First-principles data

compound & system & method & time at which the potential energy reaches its maximum [fs] & PKA displacement at the potential energy maximum [Å] & minimum As–As distance reached in the cell [Å] & minimum As–Ga pair separation r$_{min}$ attained in the simulation box [Å] & minimum As–In pair separation r$_{min}$ attained in the simulation box [Å] & minimum Ga–Ga distance reached in the cell [Å] \\
\hline
InGaAs2 & recoiling In atom, CuAu-ordered zinc blende structure, bonded to 4 As, 144-atom cell at 0 K, kicked along [0.59 -0.24 1], 47° from pointing at a bonded neighbour, on a line that passes 1.1 Å from the As atom 4.7 Å ahead, one trajectory after a recoil of 13.1 eV & r2SCAN molecular dynamics & 222.4 & 3.95 & 2.81 & 2.18 & 2.16 & 2.65 \\